r2SCAN run on Ba2Al7Si (P-4m2) finished: ρ = 3.501 g cm⁻³, nearest-neighbor distance averaged over all atoms = 2.857 Å, unit-cell parameter a = 4.597 Å, cell length c = 11.03 Å, avg. NN distance at the Si site (4 neighbors) = 2.664 Å
MACE-MPA-0 (machine-learned potential) run on CsNaOsO4 (I-4) finished: atomic volume = 23.8 Å³ per atom
PET-OMAD-S (machine-learned potential) run on SnSSe (I212121) (remark: without LO-TO splitting) finished: highest phonon wavenumber at q = 0 (without LO–TO splitting) = 326 1/cm
r2SCAN run on NaGeP (P63mc) finished: computed bandgap energy = 0.83 eV
r2SCAN run on Ga4SnBi2Se (I-42m), on the lattice of Ga4SnSb2Se finished: lowest optical-branch frequency at the BZ center (negative for an imaginary mode) = 38.28 1/cm
LAK run on Y2ZnIn (P4/mmm), uniaxial strain ε = +1.2% along [001] finished: atomic volume = 25.8 Å³ per atom
HISS run on CaLa2InS (P4/mmm) finished: atomic volume = 32.4 Å³ per atom
r2SCAN+rVV10 run on ScGeSbTe4 (R3m) finished: unit-cell parameter a = 4.172 Å, cell length c = 41.93 Å, ρ = 5.909 g cm⁻³, nearest-neighbor distance averaged over all atoms = 2.895 Å
PBEsol+D3 run on K2AuH5 (I4mm) finished: Debye temperature from elastic wave velocities = 196.9 K
PET-OMAD-S+D3(BJ) (machine-learned potential) run on Si2Se3S (C2) (remark: doubtful: it relaxed to a cell whose proportions differ from the given one's by over 8%) finished: ΔEf = -0.47 eV/atom
PET-OMAD-S+D3(BJ) (machine-learned potential) run on Na2HgBrCl3 (Amm2) finished: atomic volume = 24.0 Å³ per atom
r2SCAN run on SnPb2CGe2 (I-4m2), +5.4% shear strain between [001] and [110] finished: nearest-neighbor distance averaged over all atoms = 2.508 Å, d_min(C–first shell) = 2.408 Å, largest C–ligand distance in the first coordination shell = 2.436 Å